r2SCAN+rVV10 gives SiH2(NHtBu)2 adsorbed on fluorinated β-Ga2O3(010), with 2.9 terminal F and 8.7 bridging F per nm² (non-dissociative adsorption, θ = 0.49 nm⁻²) (remark: the surface is metastable, as it has a lower form; at best metastable, as a reacted form is lower in r2SCAN+rVV10; a bond of the surface opens) a net Bader charge of the adsorbate of 0.34 e and a vacuum level shift upon adsorption of -0.79 eV. HSE06 + Boltzmann transport with a constant relaxation time predicts that SrGe2 (space group P-3m1) (crystal structure from r2SCAN) (remark: the same calculation in r2SCAN missed its lab check on Hall coefficients for a constant mean free path; the mean Hall coefficient's sign depends on the scattering that is assumed; so anisotropic that a polycrystal's value can lie far from the mean) has an ordinary Hall effect (OHE) coefficient in a weak a-axis magnetic field at 295 K (negative for electrons) of 103 ×10⁻¹⁰ m³/C, a 295 K low-field ordinary Hall coefficient (B along c, electrons negative, holes positive) of 27.6 ×10⁻¹⁰ m³/C and a directional mean of the ordinary Hall coefficient for ω_cτ ≪ 1 at 295 K (R_H < 0 for electrons) of 77.8 ×10⁻¹⁰ m³/C.